* wurtzite AlN (space group P63mc), Sc on Al's site next to Sc on Al's site, in its lowest form at each charge: DFT (r2SCAN) (remark: its two charges lie on unlike sites or axes; not checked against measurements) transition level above valence band (0/-1) 4.61 eV, pressure coefficient of the transition level's height above the valence band (0/-1) 16 meV/GPa, pressure coefficient of the transition level's depth below the conduction band (0/-1) 26 meV/GPa
* Al₃Cu₂ (space group P3̄m1), freestanding 0.82 nm (112̄0) film, 4 atomic layers thick, [0001] transport direction, T = 300 K: PBEsol on rescaled r2SCAN geometries (remark: not checked against measurements) ballistic conductance per width (Fermi level shifted by -0.2 eV) 5.83 G₀/nm, ballistic conductance per width (Fermi level shifted by -0.1 eV) 5.16 G₀/nm, ballistic conductance per width (Fermi level shifted by +0.1 eV) 6.38 G₀/nm, ballistic conductance per width (Fermi level shifted by +0.2 eV) 6.13 G₀/nm
* etch reaction of SiH(SiH₃)(OH)-SiH₃ with NH₄⁺/F⁻ (silicon cluster model, Si-Si bond breaking, aqueous), reactants plus 3 explicit H2O, preformed etchant complex conc. 1 M, associative mechanism: LC-ωPBE-D3(BJ)/SMD//B3LYP-D4 (remark: this method missed its lab check) Gibbs energy of the reactant complex relative to the separated reactants (25 °C) 17.4 kJ/mol, Gibbs energy of the first transition state relative to the separated reactants (Si-F forms, 25 °C) 46.4 kJ/mol, Gibbs energy of the first intermediate relative to the separated reactants (adduct, 25 °C) 30.8 kJ/mol, Gibbs energy of the second transition state relative to the separated reactants (Si-Si breaks, 25 °C) 78.5 kJ/mol, Gibbs energy of the second intermediate relative to the separated reactants (with the bond broken and a new group on the center, 25 °C) 69.8 kJ/mol, Gibbs energy of the third transition state relative to the separated reactants (H transfer, 25 °C) 65.2 kJ/mol
* dissociation of SiH₂I₂* into SiHI₂* and H* on the Si-terminated TaSi₂(101̄2) surface precovered with 11.8 Si atoms/nm², A = 1.53 nm²: optB88-vdW//rev-vdW-DF2 (remark: the same calculation in rev-vdW-DF2 missed its lab check on clean surfaces' barriers) activation barrier from the adsorbed reactant 0.52 eV, reverse activation barrier from the separately adsorbed products 1.62 eV, energy of the transition state relative to the gas-phase reactant -0.30 eV
* diffusion of Mo along the coincidence interface between Ir(111) and Ti-terminated TiN(111), periodic interface cell with 16:13 surface cells, 13.9° between the lattices, TiN strain 0.8% × 0.8%: DFT (r2SCAN) (remark: this method missed its lab check; an idealized interface; metastable, as the host can rebuild around the defect) migration barrier of the pair of substitutional Mo and a vacancy on Ir sites (along [-101]) 2.91 eV, migration barrier of the pair of substitutional Mo and a vacancy on Ir sites (along [1-21]) 2.91 eV
* RuSi (space group Pm3̄m), sodium diffusion via vacancies, substituting for Si, as a complex with a vacant Si site: optB86b-vdW on r2SCAN geometries (remark: not checked against measurements; activation energies built on it missed their lab check) migration barrier (in all three dimensions) 2.20 eV, top of the highest hop in which the guest moves (above the lowest guest-vacancy pair) 2.20 eV
* Sn-alloyed BaZrO₃ perovskite with 4 Sn on the Zr sublattice per 8 formula units, single SQS, zero stress, space group P2/m: DFT (LDA) (remark: not checked against measurements; its symmetry isn't settled) calculated band gap 3.2 eV
* monoclinic HfO₂, complex formed by a copper interstitial and a magnesium-on-hafnium substitution, charge 0, spin 1/2, about C1 symmetry, nucleus: Cu with 4 O at 1.90 to 1.95 Å, 1 Mg at 2.46 Å and 1 Hf at 2.65 Å, part of the defect and with the most spin: DD-PBE0 on HSE06 geometries (remark: transition-metal guests' couplings missed their lab check; the orbital term is left out, and may be large) axial ⁶³Cu hyperfine coupling b (A∥ = a + 2b) -259 MHz
* a-InGaO (In:Ga = 2:1), O atom (bonded to 2 In and 1 Ga at 1.91 to 2.14 Å), melt-quench model no. 7, without defects: LAK on r2SCAN geometries (remark: such values missed their lab check; a learned potential made the glass) quadrupole coupling C_Q of ¹⁷O 4.46 MHz
* a-InGaO (In:Ga = 1:1), O atom (neighbours Ga at 1.83 Å (which has 5 O), Ga at 1.88 Å (5 O), Ga at 1.99 Å (6 O); 2.65 Å from the defect) at interstitial H (charge -1; as H on metal; nearest metals Ga at 1.5 Å, In at 2.3 Å, Ga at 3.2 Å, In at 3.3 Å and Ga at 3.3 Å): DFT (r2SCAN) (remark: such values missed their lab check; a learned potential made the glass; usually not the lowest form at this charge) quadrupole coupling C_Q of ¹⁷O 4.37 MHz, field-gradient asymmetry η 0.68
* amorphous Ga-Zn oxide (Ga:Zn = 5:1), O atom (bonded to 3 Ga at 1.84 to 1.97 Å), defect-free, quenched sample 6: LAK on r2SCAN geometries (remark: such values missed their lab check; a learned potential made the glass) quadrupole coupling C_Q of ¹⁷O 6.01 MHz
* amorphous InGaZnO4, O atom (bonded to 1 In, 1 Ga and 1 Zn; 2.72 Å from the defect) at an O vacancy with one H 2.2 Å away (charge -1; as H on metal; the missing O was bonded to 1 Ga and 2 Zn; the metals nearest to the vacant site are Zn at 1.6 Å, Ga at 1.7 Å, Zn at 1.7 Å, Zn at 2.7 Å and Zn at 3.3 Å): DFT (r2SCAN) (remark: not checked against measurements; a learned potential made the glass; it may ionize in a larger cell; metals trap two of the electrons, and in HSE06 such forms are almost never as stable as charge +1; without the cell's charged background, about 0.2 eV higher per unit of positive charge; with the core hole its sign may differ) initial-state O 1s binding-energy shift (relative to its element's mean in the defect-free film) -0.11 eV, initial-state O 1s binding-energy shift (relative to the same atom without the defect) 0.13 eV
* zinc-blende SiGe, cobalt-on-silicon substitution, an ordered alloy, charge -1, spin 1, about Cs symmetry, nucleus: Si with 4 Ge at 2.41 to 2.42 Å, 3.85 Å from the atom with the most spin, mean of 2 alike: PBEsol on HSE06 geometries (remark: the isotropic part lacks core polarization) isotropic ²⁹Si hyperfine coupling a 3.10 MHz, axial ²⁹Si hyperfine coupling b (A∥ = a + 2b) 0.38 MHz
* wurtzite Al₀.₆₇Sc₀.₃₃N(0001) capacitor with short-circuited Pt(111) electrodes, 8 cation planes thick, ordered alloy with zigzag chains of the rarer cation, fcc Pt strained to fit the film, single domain, with In in place of all the outermost cations at its top interface, at the bottom electrode: spin-polarized r2SCAN+rVV10 on geometries relaxed without spin (remark: the same calculation in r2SCAN+rVV10 missed its lab check; a band edge is near the Fermi level in r2SCAN+rVV10, so carriers may spill into the film; an interface reacted; includes any change in the interface's bonding) change in the electron barrier on polarization switching (pointing away from the electrode minus toward it) -0.06 eV
* O vacancy with added H and F near the interface of Al2O3 on GaN(0001), interface 1 between GaN (Ga face, (0001)) and amorphous Al₂O₃, 0.8 Å into the Al₂O₃: hybrid DFT (HSE06) (remark: one site in one model; not checked against measurements) binding energy (positive if bound) relative to a free H atom and a free F atom (charge +1 before and after) 7.19 eV, binding energy (positive if bound) relative to a free H atom and a free F atom (charge 0 before and after) 7.56 eV, binding energy (positive if bound) relative to a free H atom and a free F atom (Fermi level at the CBM of GaN) 7.56 eV
* O-adsorbed Pd(111) (θ = 1.3 O/nm², initially adsorbate-free surface), reaction 1/2 O2(g) → O(surface), cell area 0.79 nm²: rev-vdW-DF2//r2SCAN+rVV10 (remark: r2SCAN+rVV10 missed its lab check; its electronic state is in doubt; r2SCAN+rVV10's magnetism here may be an artefact) mean reaction energy (from zero up to this coverage) -1.40 eV
* single Nb adatom on uncoated InAs(110): r2SCAN+rVV10 (remark: this method missed its lab check on metal adatoms; the adatom is metastable, as it's lower once it enters or rearranges the surface; it lies within the top layers, so is no ordinary adatom; functionals disagree on its spin) adsorption energy from the free atom (negative if bound) -3.641 eV
* an O vacancy near the interface of amorphous Y2O3 on amorphous SiO2, 2.7 Å into the amorphous Y2O3 from interface 1, at a site bonded to 4 Y: hybrid DFT (HSE06) (remark: one site in one model; the defect moves or rebonds away from this site) net spin moment (charge state +2) 0.00 μB, shortest distance across the vacancy, Y-Y (charge state +2) 3.57 Å
* SiMe4 adsorbed on GaN(0001), with NH2 on three in four of the top Ga atoms and NH3 on the rest, associative (non-dissociative) adsorption at 0.95 nm⁻²: r2SCAN+rVV10 (remark: not checked against measurements; the slab has an unscreened polarization field) adsorption energy (negative if bound) -0.35 eV
* aqueous cleavage of the Si-O bond of SiF3-OAl(OH)3⁻ (a cluster model of a silicate of Al) by water (helped by H3PO4), with 3 extra explicit water molecules and 1 M etchant, via an associative route: ωB97M-V/SMD//B3LYP-D4 (remark: this method missed its lab check; includes the metal's uptake of water; the metal may hold too few waters; forms with a further bridge, which can be much lower, were left out) Gibbs energy of the third intermediate relative to the separated reactants (adduct, 25 °C) -2.1 kJ/mol, Gibbs energy of the fourth intermediate relative to the separated reactants (adduct, 25 °C) 1.7 kJ/mol, Gibbs energy of the product complex relative to the separated reactants (25 °C) 3.5 kJ/mol
* polar orthorhombic (Pca21) HfO2 with Y on 6.25% of the cation sites and compensating vacancies on 1.56% of the O sites, clamped to the polar phase's (111) plane at +1% biaxial strain, in its own lowest orientation, one quasi-random Hf30Y2O63 cell: DFT (LDA) (remark: not checked against measurements) shortest edge of the pseudocubic cell 5.014 Å, middle edge of the pseudocubic cell 5.047 Å, longest edge of the pseudocubic cell 5.211 Å
* [Sr(HSO₄)(H₂O)₇]⁺ cation in water, square antiprismatic, singlet, ligand bound by 1 sulfuryl O, protonated at sulfuryl O; ligand, in any protonation state: sulfate: B3LYP-D4/C-PCM with no outer waters O-H bond length of the most positive H 0.972 Å, zero-point energy 506.8 kJ/mol, coordination number of Sr 8
* 2H-WSe₂, complex formed by an oxygen-on-selenium substitution and a niobium-on-tungsten substitution, 2H polytype, at the measured lattice, charge -1, atom: Nb with 1 O at 2.11 Å and 5 Se at 2.56 to 2.58 Å, part of the defect: HSE06 ΔSCF on r2SCAN geometries (remark: such values missed their lab check, which had only other elements) core-level Nb 3d binding-energy shift (relative to Nb on W's site at charge -1) 0.28 eV
* O2 adsorbed on Rh(211) precovered with 7.5 O per nm², 1.07 nm² cell: rev-vdW-DF2 (remark: this method missed its lab check on clean surfaces; an adsorbed state may be short-lived; it may split as it lands) change in adsorption energy from the clean surface (positive if weaker) 0.95 eV
* La-doped HfO₂/SiO₂ bilayer on the Si(001) substrate, O atom (bonded to 1 B at 1.35 Å and 1 Si at 1.67 Å with an angle of 136°; bonded to the added B; 0.3 Å into the Si from the Si/SiO2 interface at the channel's lower face) at a Si dangling bond (backed by two Si and one O) with B in place of the Si (charge 0; 1.0 Å into the Si from the Si/SiO2 interface at the channel's lower face) in a stack: PBEsol ΔSCF on HSE06 geometries (remark: atoms' shifts narrowly missed their lab check; one small model of the interface) core-level O 1s binding-energy shift (relative to the same atom without the defect) 0.42 eV, initial-state part of the O 1s shift (relative to the same atom without the defect) 0.53 eV, final-state (screening) part of the O 1s shift (relative to the same atom without the defect) -0.11 eV
* hexagonal La2O3 (space group P-3m1), C on O's site, net spin 1 μB at charge -1 and 0 μB at charge -2: DFT (r2SCAN) mass-weighted displacement ΔQ between the charge states (-1/-2) 2.06 amu^½ Å, largest displacement of an atom between the charge states (-1/-2) 0.06 Å
* ZrSi₂ (space group Cmcm), zinc diffusion via vacancies, substitutional on the Si site, bound to V_Si, lattice parameters c < a < b: PBEsol on r2SCAN geometries (remark: not checked against measurements; activation energies built on it missed their lab check) migration barrier (along [001]) 1.32 eV, upper bound on the migration barrier (within the (010) plane) 1.38 eV, upper bound on the migration barrier (in all three dimensions) 1.81 eV, top of the highest hop in which the guest moves (above the lowest guest-vacancy pair) 1.32 eV
* TiSi (space group Pnma), V_Si migration, self-diffusion, b < c < a, rich-limit chemical potentials set by the elements or zero vacancy formation energy, without competing phases: PBEsol on r2SCAN geometries (remark: the same calculation in r2SCAN missed its lab check; diffusion in real samples may be far faster) activation energy of diffusion with equilibrium vacancies (Ti-rich) 4.09 eV, activation energy of diffusion with equilibrium vacancies (Si-rich) 5.80 eV
* Pca2_1 Hf₀.₅Zr₀.₅O₂:(La,Y) with 6.25% La and 6.25% Y on the cation sublattice and 3.12% charge-compensating V_O on the O sublattice, zero stress, single Hf₁₄Zr₁₄La₂Y₂O₆₂ SQS, single domain, axis 1 ∥ long axis, axis 3 ∥ P (fluorite reference): hybrid DFT (HSE06) (remark: not checked against measurements) piezoelectric constant e33 -0.72 C/m², piezoelectric constant e31 -0.77 C/m², piezoelectric constant e32 -0.92 C/m², piezoelectric constant e15 0.05 C/m², piezoelectric constant e24 0.62 C/m²
* ZnSe, rhenium-on-zinc substitution: r2SCAN with HSE06 band edges lowest stable charge 0.00 e
* CHCHCHCHC(ads) → CHCHCHC(ads) + CH(ads) on HfSi(210) (Si termination, cell axes b < c < a): harmonic transition-state theory on optB88-vdW//rev-vdW-DF2 (remark: the same calculation in rev-vdW-DF2 missed its lab check on barriers; the barrier may be too low, as DFT didn't follow the whole path) log10 of the forward rate constant in s⁻¹ (200 °C) 1.8, log10 of the forward rate constant in s⁻¹ (300 °C) 3.8, log10 of the forward rate constant in s⁻¹ (400 °C) 5.2, log10 of the backward rate constant in s⁻¹ (300 °C, per site at unit coverages) 3.8
* reaction H2* + Br* → HBr* + H* on Al-terminated D023-ZrAl3(110): optB88-vdW//rev-vdW-DF2 (remark: the same calculation in rev-vdW-DF2 missed its lab check; the saddle has no imaginary mode on a rigid slab) activation barrier from the separately adsorbed reactants 1.59 eV